BeOsSi in I4mm by DFT-r2SCAN -> formation energy -0.52 eV per atom
Na2TiO3, (001)-oriented slab, ≈8 Å thick, Na → Ag substitution at the outermost Na sites by DFT-PBEsol -> ⟨d_NN⟩ 1.917 Å, thickness between the outermost atoms 6.824 Å, distance from a substituted site to the nearest host atom in the film 2.104 Å
(1 1 0)-oriented MnCo3Ga4 surface in P4/mmm, 7.9 Å thick by DFT-PBEsol -> net magnetic moment μ 0.41 μB/atom
Li2ZnSiSeSTe2 in P1 by DFT-PBEsol -> G_VRH 15.39 GPa, VRH Young's modulus 40.67 GPa, maximum zone-centre phonon frequency ω_max of the modelled cell 474.2 cm-1, excess enthalpy over a mechanical mixture of C2 Li2ZnSiSe2Te2 and C2 Li2ZnSiS2Te2 1.294 meV per atom, Voigt-Reuss-Hill Poisson ratio ν_VRH 0.321, longitudinal sound speed in the polycrystalline material 3.765 km/s
CeCu2Si2 in I4/mmm, (100) surface, 4.0 Å film by DFT (LDA) (remark: doubtful: it includes the strain energy of another functional's geometry) -> E_surf 1.86 J/m2
Zn2TaN3 in Cmc21, (100) surface, 9.7 Å film by DFT-PBEsol -> electron affinity χ 3.61 eV
BaAuIn2Si in I4mm, neutral missing silicon atom, 25-atom host supercell by DFT-HSE06 -> electronic density of states near the Fermi level (within about 0.4 eV) 0.350 states/eV per atom
SnGe2Se2Te in P3m1, bismuth substitutional on germanium (site 2 of 4), site fraction 1/12 by DFT-r2SCAN -> ΔE_sub 0.36 eV